Calculated properties

TaWN2 in P3m1 | SCAN | density of electronic states g(E) within roughly 0.2 eV on either side of the Fermi level: 0.733 states/eV per atom | Fermi-surface average of v_F: 2.757 10⁵ m/s
RuCo7 in Cmm2, No. 35 | PBEsol | magnetic moment per atom: 1.31 Bohr magnetons per atom